compound	space group	system	functional	remark	height of Cl above the film's highest atom [Å]	shortest distance from adsorbed Cl to Nb [Å]
NbAs	I41md	free-standing 1.13 nm thick (112) film, 10 atomic layers, unlike faces with the top one Nb-terminated, with 3.2 Cl atoms/nm² adsorbed in an ordered layer on the top face	r2SCAN	magnetic here, unlike the bulk, perhaps spuriously	1.88	2.56